DFT results

r²SCAN, harmonic predicts that Hf2CoCuSn2 [P-4m2] (element: Sn) has a lowest optical phonon at Γ (negative if imaginary) by r2SCAN of 86 cm⁻¹, a highest phonon at Γ without the LO shift by r2SCAN of 253 cm⁻¹, a lowest phonon among the waves that double the cell (negative if imaginary) by r2SCAN of 63 cm⁻¹, a most imaginary phonon (negative, or 0 if there is none) by r2SCAN of 0 cm⁻¹, a top of the phonon spectrum by r2SCAN of 277 cm⁻¹ and a mean phonon frequency by r2SCAN of 160 cm⁻¹. r²SCAN+rVV10 predicts that orthorhombic BaAuTeF [Cmme, #67] has a formation energy of -2.13 eV/atom. r²SCAN, of the electrons alone, at long wavelengths predicts that orthorhombic Na7(HPO4)2(PO4) [Pmn21, #31] has a refractive index of 1.472 and a birefringence of 0.037. r2SCAN meta-GGA gives NaNbMoO6 [P1] a formation energy of -2.42 eV/atom. r²SCAN+rVV10 predicts that monoclinic BaBiS2F [P21/m, #11] has a static dielectric constant of 23.3. r2SCAN meta-GGA predicts that trigonal LaCu3Se3 [P-31m, #162] has a mean electron effective mass of 1.04 m_e. r2SCAN meta-GGA gives brannerite-type cadmium metavanadate an electronic permittivity by r2SCAN of 5.52. anisotropic Eliashberg theory in PBEsol gives rhombohedral Mg2Cu3Zn [R-3m, #166] a superconducting temperature by anisotropic Eliashberg theory of 0.0 K.